| formula | system | functional | remark | Voronoi atomic spin population ρ [electrons] |
|---|---|---|---|---|
| elemental silicon-I | Cd interstitial, charge +1, spin 1/2, about Td symmetry, nucleus: Si with 4 Si at 2.35 Å, 9.73 Å from the atom with the most spin, mean of 12 alike | r2SCAN on HSE06 geometries | this charge is never the stable one; probably depends on the cell's size | 0.005 |